DFT results

LDA predicts that Ge1 Zr1 (space group Cmcm) (biaxially strained by +3% in the (001) plane) has a lowest zone-center optical phonon frequency (negative if imaginary) of 87.59 cm⁻¹. SOGGA predicts that Al1 K1 S2 (space group R-3m) has a lowest zone-center optical phonon frequency (negative if imaginary) of 117.6 cm⁻¹, an ε<sub>∞</sub> (isotropic average) of 5.180, a polarization-averaged long-wavelength refractive index of 2.276 and a birefringence (n<sub>e</sub> − n<sub>o</sub>) of -0.208. GAM gives Co1 H6 La1 (space group R-3m) a lowest zone-center optical phonon frequency (negative if imaginary) of 63.94 cm⁻¹, an ε<sub>∞</sub> (isotropic average) of 7.942, a polarization-averaged long-wavelength refractive index of 2.818 and a birefringence (n<sub>e</sub> − n<sub>o</sub>) of 0.088. SevenNet-0 (machine-learned potential) predicts that Co1 Cu3 (space group Pmmm) has a lowest zone-center optical phonon frequency (negative if imaginary) of 94.34 cm⁻¹. PBEsol gives Al4 As1 N2 P1 (space group Pm) a lowest zone-center optical phonon frequency (negative if imaginary) of 82.02 cm⁻¹. PET-OMat-S (machine-learned potential) predicts that Li2 Mg1 S4 Sn1 (space group P2/m) (constrained to the Li<sub>2</sub>MgSnSe<sub>4</sub> lattice) has a lowest zone-center optical phonon frequency (negative if imaginary) of -95.72 cm⁻¹. r²SCAN+D3(BJ) predicts that S1 Se1 Zr1 (space group P-3m1) (constrained to the PtSSe lattice) has a lowest zone-center optical phonon frequency (negative if imaginary) of 65.66 cm⁻¹. rev-vdW-DF2 gives Au1 Zn1 (space group P-6m2) (constrained to the AuAl lattice) a lowest zone-center optical phonon frequency (negative if imaginary) of 148.9 cm⁻¹. PBEsol predicts that Ba2 O6 Pb1 Sn1 (space group C2/m) (uniaxial [100] strain of +2%, laterally clamped) has a lowest zone-center optical phonon frequency (negative if imaginary) of 37.17 cm⁻¹. PET-OMat-S (machine-learned potential) gives Cu2 Ni1 Rh1 (space group Fm-3m) a lowest zone-center optical phonon frequency (negative if imaginary) of 157.1 cm⁻¹. rVV10 predicts that Hf1 Pt1 S6 V1 (space group P3m1) (constrained to the HfNbPtS<sub>6</sub> lattice) has a lowest zone-center optical phonon frequency (negative if imaginary) of -156.4 cm⁻¹. r²SCAN predicts that Ga1 Ge1 In1 Te3 (space group I4mm) has a lowest zone-center optical phonon frequency (negative if imaginary) of -67.19 cm⁻¹.